Simulation summary

trigonal Zn5MgSe2Te4 in #156
functional: PET-MAD-S 1.6 (machine-learned potential)
heat of formation: -0.7 eV per atom